{"compound": "vacant C site near the interface of SiO2 on 4H-SiC(11-20)", "system": "6.9 Å into the 4H-SiC from interface 1, at a site bonded to 4 Si", "method": "HSE06", "remark": "one site in one model; a metastable level; this method missed its lab check; includes rebonding", "vertical transition level for charge -1 to -2 above the VBM of 4H-SiC [eV]": 3.53, "energy gained by relaxing the defect in charge state -2 from the geometry of charge state -1 [eV]": 0.85, "vertical transition level for charge -2 to -1 above the VBM of 4H-SiC [eV]": 2.15, "energy gained by relaxing the defect in charge state -1 from the geometry of charge state -2 [eV]": 0.53, "configuration coordinate displacement ΔQ for the -1/-2 transition [amu^½ Å]": 3.8}